DFT results

| Crystal | Case | Functional | Remark | Result |
|---|---|---|---|---|
| Al$_{3}$Ta-on-Al$_{3}$Ta(110) thermal ALD (Al-terminated starting surface, Ta(CH$_{3}$)$_{3}$Cl$_{2}$ pulse, then Al(CH$_{3}$)$_{2}$Cl pulse, then H$_{2}$ pulse) | doses: 10 Pa for 2 s then 100 Pa for 10 s then 100 Pa for 10 s, with 5 s purges | a mean-field microkinetic model on r2SCAN+rVV10//rev-vdW-DF2 (worse than guessing on published processes) | this model missed its lab check; growth from the precursor alone may be false; the model has no sink for the precursor's carbon, so any that stays limits growth; saturation is unsure, as dense layers rebuild the surface; no growth of Al3Ta, with solid TaC favoured; that may be false, as this functional puts deposition too far uphill | net Al growth per cycle at 100 °C 0.00 atoms/nm²; net Ta growth per cycle at 100 °C 0.00 atoms/nm² |
| Al$_{3}$Ti growth by thermal ALD on the aluminum-terminated (110) surface of Al$_{3}$Ti with TiBr$_{4}$ as the first precursor and AlH$_{3}$(N(CH$_{3}$)$_{3}$) as the second | doses: 10 Pa for 2 s then 100 Pa for 10 s, with 5 s purges | a mean-field microkinetic model on rev-vdW-DF2 (worse than guessing on published processes) | this model missed its lab check; some by-products' volatility is assumed; saturation is unsure, as dense layers rebuild the surface; the cycles deposit an excess of the co-reactant's metal, off the film's composition; the amount may depend on the film's assumed reach; the co-reactant alone keeps depositing its own metal | net Al growth per cycle at 300 °C 1.2e+07 atoms/nm²; net Ti growth per cycle at 300 °C 3.6 atoms/nm² |
| thermal ALD of RuAl on Al-terminated RuAl(100) using RuO$_{4}$ followed by Al(N(CH$_{3}$)$_{2}$)3 and then H$_{2}$ | doses: 10 Pa for 2 s then 100 Pa for 10 s then 100 Pa for 10 s, with 5 s purges | a mean-field microkinetic model on rev-vdW-DF2 (worse than guessing on published processes) | this model missed its lab check; saturation is unsure, as dense layers rebuild the surface; no growth of RuAl, with solid Al2O3 favoured; that may be false, as this functional puts deposition too far uphill; the co-reactant alone keeps depositing its own metal; not yet steady | net Al growth per cycle at 400 °C 0.00 atoms/nm²; net Ru growth per cycle at 400 °C 0.0087 atoms/nm² |
| thermal ALD of Al3Sc on Al/Sc-terminated Al3Sc(111) from ScCp2Cl, then Al(N(CH3)2)3, then H2 | doses: 10 Pa for 2 s then 100 Pa for 10 s then 100 Pa for 10 s, with 5 s purges | a mean-field microkinetic model on RPBE//rev-vdW-DF2 (worse than guessing on published processes) | this model missed its lab check; the model has no sink for the precursor's carbon, so any that stays limits growth; saturation is unsure, as dense layers rebuild the surface; no growth of Al3Sc; that may be false, as this functional puts deposition too far uphill; not yet steady | net Al growth per cycle at 300 °C 0.00 atoms/nm²; net Sc growth per cycle at 300 °C 0.00 atoms/nm²; net Al growth per cycle at 400 °C 0.0075 atoms/nm²; net Sc growth per cycle at 400 °C 0.00 atoms/nm² |
| thermal ALD of CuAl2 on Al-terminated θ-CuAl2(001) from Cu(P(CH3)3)(acac), then Al(CH3)3, then H2 | doses: 10 Pa for 2 s then 100 Pa for 10 s then 100 Pa for 10 s, with 5 s purges, acac: acetylacetonate | a mean-field microkinetic model on optB88-vdW//rev-vdW-DF2 (worse than guessing on published processes) | this model missed its lab check; the precursor already loosens a ligand as it lands; the model has no sink for the precursor's carbon, so any that stays limits growth; saturation is unsure, as dense layers rebuild the surface; no growth of CuAl2, with solid Al2O3 favoured; that may be false, as this functional puts deposition too far uphill; not yet steady | net Al growth per cycle at 100 °C -0.012 atoms/nm²; net Cu growth per cycle at 100 °C 0.00 atoms/nm²; net Al growth per cycle at 200 °C -0.046 atoms/nm²; net Cu growth per cycle at 200 °C -0.020 atoms/nm²; net Al growth per cycle at 300 °C 0.0084 atoms/nm²; net Cu growth per cycle at 300 °C 0.00 atoms/nm² |
| Ti(C₆H₆)₂/AlCl₃/H₂ thermal ALD process for TiAl on Al-terminated γ-TiAl(110) | doses: 10 Pa for 2 s then 100 Pa for 10 s then 100 Pa for 10 s, with 5 s purges | a mean-field microkinetic model on optB88-vdW//rev-vdW-DF2 (worse than guessing on published processes) | this model missed its lab check; the model has no sink for the precursor's carbon, so any that stays limits growth; saturation is unsure, as dense layers rebuild the surface; etching, with solid TiC favoured; that may be false, as this functional puts deposition too far uphill; the amount may depend on the film's assumed reach | net Al growth per cycle at 300 °C -6.6 atoms/nm²; net Ti growth per cycle at 300 °C -6.6 atoms/nm² |
| RhAl-on-RhAl(110) thermal ALD (Al/Rh-terminated starting surface, Rh(CH$_{2}$CHCH$_{2}$)$_{3}$ pulse then AlH(CH$_{3}$)$_{2}$ pulse) | doses: 10 Pa for 2 s then 100 Pa for 10 s, with 5 s purges | a mean-field microkinetic model on optB88-vdW//rev-vdW-DF2 (worse than guessing on published processes) | this model missed its lab check; the model has no sink for the precursor's carbon, so any that stays limits growth; the cycles deposit an excess of the co-reactant's metal, with solid C favoured; the co-reactant alone keeps depositing its own metal | net Al growth per cycle at 300 °C 17 atoms/nm²; net Rh growth per cycle at 300 °C 0.00 atoms/nm²; net Al growth per cycle at 400 °C 890 atoms/nm²; net Rh growth per cycle at 400 °C 0.00 atoms/nm² |
| three-pulse thermal ALD process for IrAl with IrF$_{6}$ first, AlI$_{3}$ second and H$_{2}$ third on Al- and Ir-co-terminated IrAl(110) | doses: 10 Pa for 2 s then 100 Pa for 10 s then 100 Pa for 10 s, with 5 s purges | a mean-field microkinetic model on r2SCAN+rVV10//rev-vdW-DF2 (worse than guessing on published processes) | this model missed its lab check; saturation is unsure, as dense layers rebuild the surface; self-limited growth, off the film's composition; the amount may depend on the film's assumed reach | net Al growth per cycle at 400 °C 1.3 atoms/nm²; net Ir growth per cycle at 400 °C 2.9 atoms/nm² |
| thermal ALD recipe for CoAl on CoAl(110) (Al/Co termination, pulse 1: Co(iPr-dad)2, pulse 2: Al(CH$_{3}$)$_{3}$, pulse 3: H$_{2}$) | doses: 10 Pa for 2 s then 100 Pa for 10 s then 100 Pa for 10 s, with 5 s purges, iPr-dad: 1,4-diisopropyl-1,4-diazabutadiene | a mean-field microkinetic model on RPBE//rev-vdW-DF2 (worse than guessing on published processes) | this model missed its lab check; the model has no sink for the precursor's carbon, so any that stays limits growth; no growth of CoAl, with solid C favoured; that may be false, as this functional puts deposition too far uphill; not yet steady | net Al growth per cycle at 200 °C 0.00 atoms/nm²; net Co growth per cycle at 200 °C 0.00 atoms/nm² |